Calculated properties

With r2SCAN, we obtain for Cu3 Ga3 S2 Se4 (C2) a minimum direct band gap in r2SCAN (starting point of the model) of 0.68 eV. Calculations on Al1 F3 H3 K2 Li1 (R3m) with r2SCAN yield a minimum direct band gap in r2SCAN (starting point of the model) of 5.33 eV.